Compound & Symmetry & Case & Theory & Average volume per atom [Å^3/atom] \\
\hline
Cs2SnPbCl3Br3 & Pm & at 3 GPa & DFT (LDA) & 30.3 \\